DFT results

a mean-field microkinetic model on r²SCAN+rVV10//rev-vdW-DF2 (worse than guessing on published processes) predicts that TiSi2 thermal ALD with sequential TiF4 and SiH4 pulses on Si-terminated C54-type TiSi2(111) (doses: 10 Pa for 2 s then 100 Pa for 10 s, with 5 s purges) (remark: this model missed its lab check; some by-products' volatility is assumed; saturation is unsure, as dense layers rebuild the surface; self-limited growth; the amount may depend on the film's assumed reach; the outcome rests on a by-product's vapour pressure, which is very unsure) has a net GPC (Si, 400 °C) of 19 atoms/nm² and a net GPC (Ti, 400 °C) of 9.6 atoms/nm².
a mean-field microkinetic model on rev-vdW-DF2 (worse than guessing on published processes) gives thermal ALD of WSi2 on Si-terminated tetragonal WSi2(112) using WCl6 and then SiH3CH3 (doses: 10 Pa for 2 s then 100 Pa for 10 s, with 5 s purges) (remark: this model missed its lab check; some by-products' volatility is assumed; saturation is unsure, as dense layers rebuild the surface; no growth of WSi2, with solid WCl3 favoured; that may be false, as this functional puts deposition too far uphill; not yet steady) a net GPC (Si, 100 °C) of 0.00 atoms/nm² and a net GPC (W, 100 °C) of 0.00 atoms/nm².